First-principles data

With r²SCAN, we obtain for the (100) surface plane of intermetallic ZrV26 [Im-3m] a surface energy of 2.33 J/m². With r²SCAN+rVV10, we obtain for the (001) surface plane of Ac3CsSbAsTe2 [P2/m] a surface energy of 0.41 J/m². With r²SCAN, we obtain for the (113) surface plane of InSc2Au2AgO6 [C2/m] a surface energy of 0.81 J/m². With r²SCAN, we obtain for the (10-10) surface plane of yttrium aluminum carbide (YAl3C3) [P63/mmc] a surface energy of 1.79 J/m².